ωB97M-V//ωB97X-D3(BJ) run on gas-phase ligand-exchange reaction SnCl2 + Si2H6 → SnHCl + SiH3SiH2Cl finished: Eckart tunneling coefficient of the highest-lying transition state at 100 °C = 1.1, Eckart tunneling coefficient of the highest-lying transition state at 200 °C = 1, Eckart tunneling coefficient of the highest-lying transition state at 300 °C = 1, Eckart tunneling coefficient of the highest-lying transition state at 400 °C = 1
HSE06-D3(BJ)//r2SCAN+rVV10 run on fluorinated monoclinic HfO2(-111) surface at a F coverage of 18.3 nm⁻², reaction Hf* + 4 F* + 2 Hhfac(g) → Hf vacancy + HfF2(hfac)2(g) + 2 HF(g) at a top Hf atom (originally bonded to already come out onto the surface, 6.3 Å from its site, and has 6 F), for a reconstructed variant of the surface, lateral cell area 1.31 nm² (remark: r2SCAN+rVV10 missed its lab check on which materials etch; the surface has many rebuilt forms, and lower ones may exist; the surface is metastable, as it has a lower form) finished: overall reaction energy per removed atom = 2.20 eV
transition-state theory on optB88-vdW//r2SCAN+rVV10 run on amorphous SiO2 after drying, with exposed, strained Si and a free OH coverage of 1.4 per nm², reaction Hf(NEtMe)4 → Hf(NEtMe)3* + NEtMe* (with further changes of bonds, opening one of the surface's Si-O bonds; Hf(NEtMe)4 = tetrakis(ethylmethylamido)hafnium), 1.45 nm² surface unit cell, gas-phase pressure of 10 Pa (remark: r2SCAN+rVV10 missed its lab check on sticking probabilities; a higher saddle may lie on the way; an upper limit; no saddle was found; one patch of a glass that a learned potential made; other bonds change too; the slab has a lower form) finished: log10 of the net rate per site in s⁻¹ at 150 °C, for this reaction in the absence of competing ones = 4.1, log10 of the net rate per site in s⁻¹ at 250 °C, for this reaction in the absence of competing ones = 4.1, log10 of the net rate per site in s⁻¹ at 350 °C, for this reaction in the absence of competing ones = 4.0, log10 of the net rate per site in s⁻¹ at 450 °C, for this reaction in the absence of competing ones = 4.0
PBE0-D3(BJ)//ωB97X-D3(BJ) run on gas-phase GaH⁺ production via e⁻ + GaH(AsH3) → GaH⁺ + AsH3 + 2e⁻ (remark: not checked against measurements) finished: thermodynamic threshold energy at 0 K = 8.61 eV
DFT-PBEsol run on nickel disilicide (space group Fm-3m, No. 225), Cl in an interstitial position (Cl_i) (remark: not checked against measurements; the real crystal may never be dilute in its defects; a host atom left its site as it relaxed; may depend on the cell's size) finished: defect formation energy relative to the lowest-energy Cl site at the Ni-rich limit where a native defect becomes spontaneous = 2.57 eV, defect formation energy relative to the lowest-energy Cl site at the Si-rich limit where a native defect becomes spontaneous = 1.92 eV, formation energy relative to the most stable Cl site, at the midpoint of the chemical potential range = 2.22 eV
rev-vdW-DF2 with HSE06 band edges run on hexagonal La2O3 (space group P-3m1), interstitial K, with the pure elements as reservoirs (remark: a lower state may be missing; not checked against measurements) finished: defect formation energy E^f for a mid-gap Fermi level = 2.12 eV, equilibrium charge state for a mid-gap Fermi level = 1 e
PBEsol + Boltzmann transport with a constant mean free path run on Ge2 La1 Rh2 (space group I4/mmm, No. 139), structure optimized with r2SCAN (remark: not checked against measurements) finished: [ρ(B) − ρ(0)]/ρ(0) (orbital, B ⊥ J, mean of three axes, Bλ = 100 T nm) = 0.76 %, [ρ(B) − ρ(0)]/ρ(0) (orbital, B ⊥ J, mean of three axes, Bλ = 1000 T nm) = 25 %, longitudinal orbital MR (three-axis average, field × mean free path = 100 T nm) = 0.29 %, longitudinal orbital MR (three-axis average, field × mean free path = 1000 T nm) = 12 %
ωB97M-V/C-PCM//B3LYP-D4 run on breaking of the Ge-O bond in a cluster model of GeO2, Ge(OH)3-OGe(OH)3, on reaction with OH⁻ in the aqueous phase, explicit solvation by 3 further H2O, 1 mol dm⁻³ etchant, by an associative mechanism (remark: this method missed its lab check; the change with temperature is unreliable) finished: log10 of the reaction rate per bond in 1/s from the Eyring equation at 80 °C with 1 M etchant = 6.6
rev-vdW-DF2 run on reaction TaCp(CO)2* → Ta(CO)2* + (Cp)* on Al-terminated Al3Ta(110) (remark: a much lower path may exist; DFT didn't follow the whole path) finished: tantalum-carbon distance in the activated complex (bond being broken) = 3.32 Å, imaginary frequency of the transition state (magnitude, rigid slab) = 53 cm-1, Bader charge on the adsorbate in the transition state (net) = -1.25 e, zero-point energy contribution to the forward activation barrier = -0.08 eV
rev-vdW-DF2 run on CH3C(C)C(C)CH3 adsorbed on Ru/Si-terminated CsCl-type RuSi(110) (remark: this method missed its lab check) finished: E_f (vs. CH4(g), H2(g)) = 6.13 eV
RPBE run on Σ41 (338)[1-10] symmetric tilt grain boundary in bcc Ta (remark: not checked against measurements; may depend on the cell's size) finished: separation energy = 4.04 J/m2
optB88-vdW//rev-vdW-DF2 run on the reaction cyclo[CH(O)CHCHCHCHCH]* → cyclo[CCHCH(O)CHCHCH]* + H* on Mo(321) (remark: not checked against measurements) finished: reaction energy with each species adsorbed separately = 0.01 eV
PBE0-D3(BJ) run on gas-phase reaction RuI3 + H2 → RuHI2 + HI (remark: not checked against measurements) finished: reaction enthalpy at 298 K = 63.0 kJ/mol, ΔS_rxn at 298 K and 1 bar = 27 J/(mol K)
ωB97M-V//ωB97X-D3(BJ) run on gaseous BCl2(SMe), name: dichloro(methanethiolato)borane finished: E(cation//cation) − E(cation//neutral) = -0.29 eV
LAK on r2SCAN geometries run on a-InGaZnO4 obtained at a quenching rate of 3 K ps⁻¹, O atom (neighbours Ga at 1.83 Å (which has 4 O), Zn at 1.94 Å (4 O), In at 2.14 Å (5 O); H at 2.25 Å; 2.25 Å from the defect) at interstitial H (charge 0; as H on metal; nearest metals Zn at 1.7 Å, Ga at 2.1 Å, Zn at 2.8 Å, Ga at 3.2 Å and In at 3.4 Å) (remark: a learned potential made the glass; this form is never the stable one in HSE06) finished: site-projected s spin magnetisation (PAW sphere) = 0.009 electrons, p-projected spin density integrated over the atomic PAW sphere = 0.127 electrons
RPBE//rev-vdW-DF2 run on surface reaction Al(CH2CHCH2)I_ads → AlI_ads + CH2CHCH2_ads at the Al/Ir-terminated (110) surface of IrAl (remark: this method puts whole depositions too far uphill) finished: reaction energy with each species adsorbed separately = -0.52 eV
ωB97M-V/SMD//B3LYP-D4 run on aq. H2O2 oxidation of GeH(OH)2-SiH3 (Ge-Si bond, SiGe cluster model), reactants plus 3 explicit H2O, etchant conc. 1 M, multistep oxidative route (remark: this method missed its lab check; in ωB97M-V/SMD it lies below a neighboring minimum, so is no barrier from that side) finished: ΔG‡(TS1) relative to separated reactants (Si–O formation + 2 H transfers, 25 °C) = 80.0 kJ/mol
rev-vdW-DF2 run on adsorbed AlClI2 on the Al-terminated γ-TiAl(110) surface finished: d(Al_ads–Ti_surf), shortest = 2.67 Å, shortest Al-Al bond length at the adsorbate/surface interface = 2.79 Å, d(Cl_ads–Al_surf), shortest = 2.37 Å, d(I_ads–Al_surf), shortest = 2.90 Å, Al–Cl bond length in the adsorbate = 2.38 Å, r_max(Al–I), adsorbate-internal bonds = 2.73 Å
DFT-r2SCAN run on β-silicon nitride (space group P6_3/m, No. 176), complex of a Si monovacancy and a N monovacancy (V_Si–V_N), 3-fold Si-coordinated N site, mean distance 1.73 Å, total magnetic moment 1 μB for q = -2 and 0 μB for q = -3 (remark: one charge is never the lowest (negative U); such barriers missed their lab check, and real ones can be far lower) finished: classical barrier for electron capture at charge state -2 (configuration-coordinate diagram) = 1.72 eV, hole capture barrier from Marcus theory (initial charge state -3) = 0.72 eV
B2GP-PLYP-D3(BJ)//ωB97X-D3(BJ) run on reaction AgF2(g) → AgF(g) + F(g) (remark: not checked against measurements) finished: bond dissociation energy at 0 K = 1.86 eV
harmonic transition-state theory on optB88-vdW//rev-vdW-DF2 run on *CH3C(N)N → *CH3CN + *N over Co(0001) (remark: the same calculation in rev-vdW-DF2 missed its lab check on barriers; the program warned about an electronic state) finished: lg(k_fwd/s⁻¹) at 200 °C = 5.4, lg(k_fwd/s⁻¹) at 300 °C = 6.8, lg(k_fwd/s⁻¹) at 400 °C = 7.8, common logarithm of the rate constant of the back reaction in s⁻¹ per site, at 300 °C and unit coverages = 3.2
harmonic transition-state theory on optB88-vdW//rev-vdW-DF2 run on Al(CH3CH(CH2)CH3)3Br* → Al(CH3CH(CH2)CH3)3* + Br* on the Al-terminated Al3Ti(110) surface (remark: the same calculation in rev-vdW-DF2 missed its lab check on barriers) finished: lg(k_fwd/s⁻¹) at 200 °C = 8.3, lg(k_fwd/s⁻¹) at 300 °C = 9.2, lg(k_fwd/s⁻¹) at 400 °C = 9.9, common logarithm of the rate constant of the back reaction in s⁻¹ per site, at 300 °C and unit coverages = 10.6
HSE06//r2SCAN+rVV10 run on chlorine-modified amorphous Al2O3 (bare starting surface, 2.7 substitutions/nm², each replacing one O with 2 Cl), surface unit cell of 1.11 nm² (remark: a rebuilt layer, which a real surface needn't reach; one patch of a glass that a learned potential made) finished: valence band maximum of the slab's upper half relative to vacuum = -8.55 eV, lowest unoccupied eigenvalue of the upper half of the slab, aligned to the vacuum level = -3.35 eV
transition-state theory with Eckart tunneling on ωB97M-V//ωB97X-D3(BJ) run on gas-phase reaction HfI4 + SiH(OSiH3)3 → HfHI3 + SiI(OSiH3)3, second reactant: a molecular model of a hydride; surface modeled: silica (remark: not checked against measurements; another of the model's groups binds in the highest saddle, which may lie too low) finished: log10(k∞/k_coll) at 100 °C = -14.9, log10(k∞/k_coll) at 200 °C = -13.1, log10(k∞/k_coll) at 300 °C = -12.0, log10(k∞/k_coll) at 400 °C = -11.2